Calculated properties

Within DD-r²SCAN, S on O's site next to S on O's site in alpha-quartz SiO2 (P3221) (in its lowest form at each charge) (remark: depends on the cell's size; not checked against measurements) is found to have a minimum eigenvalue of the elastic dipole tensor P(q = +2), electron chemical potential at the VBM (positive for a defect that expands the host) of -4.7 eV, an intermediate principal value of the elastic dipole tensor (positive = expansive) for charge state +2, Fermi level at the VBM of 2.1 eV and a highest elastic dipole principal value for the defect with charge +2, Fermi level at the top of the valence band (expansion positive) of 12.8 eV.
The N–N complex (N_O–N_O) in cubic Sc2O3 (lowest-energy configuration for each charge state) was studied in r²SCAN (remark: the supercell may bias an open shell's anisotropy; not checked against measurements), where its minimum eigenvalue of the elastic dipole tensor P(q = +3), electron chemical potential at the VBM (positive for a defect that expands the host) equals 7.7 eV, its intermediate principal value of the elastic dipole tensor (positive = expansive) for charge state +3, Fermi level at the VBM equals 14.7 eV and its highest elastic dipole principal value for the defect with charge +3, Fermi level at the top of the valence band (expansion positive) equals 17.6 eV.
Within HSE06, the Si–Ga complex (Si_Zr–Ga_Zr) in monoclinic ZrO2 (P2_1/c, #14) (lowest-energy configuration for each charge state) (remark: not checked against measurements) is found to have a minimum eigenvalue of the elastic dipole tensor P(q = -1), electron chemical potential at the VBM (positive for a defect that expands the host) of -15.3 eV, an intermediate principal value of the elastic dipole tensor (positive = expansive) for charge state -1, Fermi level at the VBM of -4.3 eV and a highest elastic dipole principal value for the defect with charge -1, Fermi level at the top of the valence band (expansion positive) of 5.6 eV.
The Si–Cl complex (Si_Al–Cl_O) in α-Al2O3 (lowest-energy configuration for each charge state) was studied in r²SCAN (remark: the pair may not be bound; not checked against measurements), where its minimum eigenvalue of the elastic dipole tensor P(q = +2), electron chemical potential at the VBM (positive for a defect that expands the host) equals 8.0 eV, its intermediate principal value of the elastic dipole tensor (positive = expansive) for charge state +2, Fermi level at the VBM equals 10.8 eV and its highest elastic dipole principal value for the defect with charge +2, Fermi level at the top of the valence band (expansion positive) equals 31.1 eV.
Interstitial He (He_i) in wurtzite BeO (P6_3mc, #186) (at the lowest point of the migration energy curve) was studied in r²SCAN (remark: not checked against measurements), where its lowest principal elastic dipole moment at charge 0 (positive sign: defect expands the lattice) equals 5.7 eV, its intermediate eigenvalue of the elastic dipole tensor in charge state 0 (positive for lattice expansion) equals 6.3 eV and its largest principal value of the elastic dipole tensor in charge state 0 (positive for lattice expansion) equals 6.3 eV.
The O–Mo complex (O_i–Mo_In) in bixbyite In2O3 (Ia-3, #206) (lowest-energy configuration for each charge state) was studied in r²SCAN (remark: not checked against measurements), where its minimum eigenvalue of the elastic dipole tensor P(q = +3), electron chemical potential at the VBM (positive for a defect that expands the host) equals 4.3 eV, its intermediate principal value of the elastic dipole tensor (positive = expansive) for charge state +3, Fermi level at the VBM equals 7.3 eV and its highest elastic dipole principal value for the defect with charge +3, Fermi level at the top of the valence band (expansion positive) equals 11.0 eV.
Within DD-r²SCAN, the Sr–C complex (Sr_Hf–C_O) in ferroelectric orthorhombic HfO2 (lowest-energy configuration for each charge state) (remark: the supercell may bias an open shell's anisotropy; not checked against measurements) is found to have a minimum eigenvalue of the elastic dipole tensor P(q = -1), electron chemical potential at the VBM (positive for a defect that expands the host) of 17.4 eV, an intermediate principal value of the elastic dipole tensor (positive = expansive) for charge state -1, Fermi level at the VBM of 24.8 eV and a highest elastic dipole principal value for the defect with charge -1, Fermi level at the top of the valence band (expansion positive) of 30.8 eV.
The S–In complex (S_Si–In_Si) in Si (lowest-energy configuration for each charge state) was studied in HSE06, where its lowest principal elastic dipole moment at charge 0 (positive sign: defect expands the lattice) equals 2.8 eV, its intermediate eigenvalue of the elastic dipole tensor in charge state 0 (positive for lattice expansion) equals 7.6 eV and its largest principal value of the elastic dipole tensor in charge state 0 (positive for lattice expansion) equals 7.6 eV.
The vacancy–Cl complex (V_S–Cl_S) in zinc-blende ZnS (F-43m, #216) (lowest-energy configuration for each charge state) was studied in DD-r²SCAN (remark: not checked against measurements), where its minimum eigenvalue of the elastic dipole tensor P(q = +1), electron chemical potential at the VBM (positive for a defect that expands the host) equals -7.9 eV, its intermediate principal value of the elastic dipole tensor (positive = expansive) for charge state +1, Fermi level at the VBM equals -3.4 eV and its highest elastic dipole principal value for the defect with charge +1, Fermi level at the top of the valence band (expansion positive) equals -0.6 eV.
The Zn–Sn complex (Zn_Ga–Sn_Ga) in gallium nitride GaN (lowest-energy configuration for each charge state) was studied in HSE06 (remark: not checked against measurements), where its lowest principal elastic dipole moment at charge 0 (positive sign: defect expands the lattice) equals 9.4 eV, its intermediate eigenvalue of the elastic dipole tensor in charge state 0 (positive for lattice expansion) equals 10.2 eV and its largest principal value of the elastic dipole tensor in charge state 0 (positive for lattice expansion) equals 10.2 eV.
The N–B complex (N_O–B_Si) in sinoite (Si2N2O) (lowest-energy configuration for each charge state) was studied in DD-r²SCAN (remark: the supercell may bias an open shell's anisotropy; not checked against measurements), where its minimum eigenvalue of the elastic dipole tensor P(q = +1), electron chemical potential at the VBM (positive for a defect that expands the host) equals -6.0 eV, its intermediate principal value of the elastic dipole tensor (positive = expansive) for charge state +1, Fermi level at the VBM equals -2.6 eV and its highest elastic dipole principal value for the defect with charge +1, Fermi level at the top of the valence band (expansion positive) equals 0.6 eV.
Interstitial vanadium (V, which isn't a vacancy) in 3C-SiC (F-43m) (in the lowest form on its migration path) was studied in HSE06 (remark: a rival form or path lies close; not checked against measurements), where its minimum eigenvalue of the elastic dipole tensor P(q = +2), electron chemical potential at the VBM (positive for a defect that expands the host) equals 17.8 eV, its intermediate principal value of the elastic dipole tensor (positive = expansive) for charge state +2, Fermi level at the VBM equals 21.4 eV and its highest elastic dipole principal value for the defect with charge +2, Fermi level at the top of the valence band (expansion positive) equals 21.4 eV.
Within DD-r²SCAN, the vacancy–Si complex (V_P–Si_In) in indium phosphide InP (lowest-energy configuration for each charge state) (remark: the pair may not be bound) is found to have a minimum eigenvalue of the elastic dipole tensor P(q = +2), electron chemical potential at the VBM (positive for a defect that expands the host) of -2.9 eV, an intermediate principal value of the elastic dipole tensor (positive = expansive) for charge state +2, Fermi level at the VBM of -2.9 eV and a highest elastic dipole principal value for the defect with charge +2, Fermi level at the top of the valence band (expansion positive) of 1.3 eV.
Within HSE06, a Ni substitutional on Al (Ni_Al) in rhombohedral LaAlO3 (lowest-energy configuration for each charge state) (remark: rough, as the host's stress is far from linear; the supercell may bias an open shell's anisotropy; not checked against measurements) is found to have a minimum eigenvalue of the elastic dipole tensor P(q = -1), electron chemical potential at the VBM (positive for a defect that expands the host) of 8.3 eV, an intermediate principal value of the elastic dipole tensor (positive = expansive) for charge state -1, Fermi level at the VBM of 9.9 eV and a highest elastic dipole principal value for the defect with charge -1, Fermi level at the top of the valence band (expansion positive) of 9.9 eV.
Within HSE06, the Y–Na complex (Y_Ca–Na_Ca) in fluorite CaF2 (lowest-energy configuration for each charge state) (remark: the supercell may bias an open shell's anisotropy; not checked against measurements) is found to have a minimum eigenvalue of the elastic dipole tensor P(q = +1), electron chemical potential at the VBM (positive for a defect that expands the host) of -1.8 eV, an intermediate principal value of the elastic dipole tensor (positive = expansive) for charge state +1, Fermi level at the VBM of 2.5 eV and a highest elastic dipole principal value for the defect with charge +1, Fermi level at the top of the valence band (expansion positive) of 3.1 eV.
Within r²SCAN, a Ni substitutional on Ga (Ni_Ga) in CuAu-I ordered In0.5Ga0.5As (chemically ordered alloy, most stable configuration at every charge state) (remark: not checked against measurements) is found to have a minimum eigenvalue of the elastic dipole tensor P(q = -1), electron chemical potential at the VBM (positive for a defect that expands the host) of -5.5 eV, an intermediate principal value of the elastic dipole tensor (positive = expansive) for charge state -1, Fermi level at the VBM of -2.8 eV and a highest elastic dipole principal value for the defect with charge -1, Fermi level at the top of the valence band (expansion positive) of -0.7 eV.